Computed values

InTiHf2N (space group P4/mmm), neutral hafnium-on-titanium antisite (HfTi), 30-atom supercell, elemental reference states; r2SCAN+SOC; formation energy 0.58 eV